First-principles data

1. α-Al₂O₃, H–Ga complex (Hᵢ–Ga_{Al}), lowest-energy configuration for each charge state: HSE06 hybrid DFT (remark: not checked against measurements) relaxation volume (charge state -1, electron reservoir at the VBM) 7.9 Å^3, V_rel (q = -1, EF = CBM) -0.3 Å^3, formation energy shift per percent of tensile biaxial (001) strain, q = -1, at EF = EV -431 meV/%, strain sensitivity of the charged-state formation energy at the VBM, q = -1, uniaxial tensile stress along [100], signed per unit tensile strain -151 meV/%